Calculated properties

| Formula | Symmetry | System | Theory | Remark | EA [eV] |
|---|---|---|---|---|---|
| TiSiO4 | Cmmm | (010) surface, 12.6 Å film | LDA+U | - | 6.38 |
| Y3Sc2InN6 | #12 | (100) facet, 10.0 Å film | HSE12 | - | 1.77 |
| Cu2SiSe3 | #36 | (100) facet, 11.5 Å film | r²SCAN | - | 3.65 |
| YGaI4 | #12 | ultrathin sheet, 3 layers | r²SCAN | - | 3.88 |
| PtSSe | #12 | ultrathin sheet, 2 layers | LDA | - | 4.88 |
| RbAlSbH | #160 | (11-20) facet, 13.1 Å film | HSE | - | 2.34 |
| GeTe2 | #122 | (110) facet, 8.2 Å film | HSE | - | 4.07 |
| MgY2F8 | #12 | (001) facet, 4.3 Å film | r²SCAN | - | 1.69 |
| MnCoO4 | #74 | (110) facet, 8.0 Å film | GGA-PBEsol | doubtful | 5.84 |
| LaBiO3 | #14 | (010) facet, 9.5 Å film | GGA-PBEsol | - | 2.15 |
| Cd4HgS4Se | #8 | (010) facet, 6.2 Å film | AM05 | - | 3.91 |
| ordered GaSe0.25S0.75 | #12 | ultrathin sheet, 1 layer | HSE06+D3 | - | 3.35 |
| CsInBr3 | #2 | (001) facet, 8.7 Å film | HSE | - | 2.49 |
| HfGeO4 | #113 | (100) facet, 9.2 Å film | WC | - | 4.26 |
| Na2AgCl3 | Immm | (010) surface, 11.1 Å film | HSE | - | 2.32 |
| ZrOTe | #129 | ultrathin sheet, 1 layer | HSE06+D3 | - | 4.19 |